Calculated properties

With HSE06, we obtain for LaO3(001) surface (Cmcm, no. 63) (4.2 Å film) a theoretical band gap E_g of 2.29 eV.

Calculations on a (0001)-oriented film of CoRh2 (about 13 Å thick ({111} on the underlying cubic axes), with Ir for the outermost Rh) with LDA yield a theoretical band gap E_g of 0.00 eV.

Calculations on Cs2ZnSbH (P21/m) with HSE06 yield a theoretical band gap E_g of 2.09 eV.

With LDA, we obtain for BaS3Sn(001) surface (Pnma, no. 62) (14.5 Å film) a theoretical band gap E_g of 0.91 eV.

With HSE06, we obtain for a (110)-oriented film of Bi2InY (about 9 Å thick, with Sc for the outermost Y) a theoretical band gap E_g of 0.00 eV.

With MGGAC, we obtain for CdKRbS4Si (I222, no. 23) a theoretical band gap E_g of 4.06 eV.

With HISS, we obtain for a (010)-oriented film of Ni2Pt (about 11 Å thick, with Fe for the outermost Ni) a theoretical band gap E_g of 0.00 eV.

With HISS, we obtain for CaGe2IrMn (I-4m2, no. 119) a theoretical band gap E_g of 0.00 eV.

Calculations on BeAg2SiTe3Se (P1) with PBEsol yield a theoretical band gap E_g of 0.92 eV.

Calculations on CaHPZn(11-20) surface (P63mc, no. 186) (6.0 Å film) with r2SCAN yield a theoretical band gap E_g of 1.41 eV.

With HSE06, we obtain for BCo2GeY(100) surface (I4mm, no. 107) (5.6 Å film) a theoretical band gap E_g of 0.00 eV.

With HSE06, we obtain for Cu2HfSi2(100) surface (I4/mmm, no. 139) (7.4 Å film) a theoretical band gap E_g of 0.00 eV.

With M06-SX, we obtain for Pd4Sb4TiZr2 (I-42m, no. 121) a theoretical band gap E_g of 0.73 eV.

With r2SCAN, we obtain for Ba3Bi3In2Sb (Cm, no. 8) a theoretical band gap E_g of 0.00 eV.

With OFR2, we obtain for PdTa (P4/mmm, no. 123) a theoretical band gap E_g of 0.00 eV.

Calculations on Hf4Rh5Sc(101) surface (P4/mmm, no. 123) (12.6 Å film) with HSE12s yield a theoretical band gap E_g of 0.00 eV.

With PBEsol, we obtain for Mg5Pt2 (C2/c) a theoretical band gap E_g of 0.00 eV.

Calculations on BeS4Zn3(100) surface (I-42m, no. 121) (5.2 Å film) with r2SCAN yield a theoretical band gap E_g of 1.25 eV.

Calculations on Cu4RhZn5 (P4/mmm, no. 123) with HSEsol yield a theoretical band gap E_g of 0.00 eV.

With PBEsol+DMFT, we obtain for Al3Nb2Zn (P63/mmc, no. 194) a theoretical band gap E_g of 0.00 eV.

With HSE06, we obtain for Pb3SeTe2(010) surface (C2/c, no. 15) (13.4 Å film) a theoretical band gap E_g of 1.39 eV.

Calculations on AlGa2Sb3(10-10) surface (P63mc, no. 186) (3.7 Å film) with HISS+SOC yield a theoretical band gap E_g of 2.13 eV.

With HISS, we obtain for GePtZr2 (P21/m, no. 11) a theoretical band gap E_g of 0.00 eV.

With r2SCAN+rVV10, we obtain for CoSbSc4(001) surface (C2/c, no. 15) (12.6 Å film) a theoretical band gap E_g of 0.00 eV.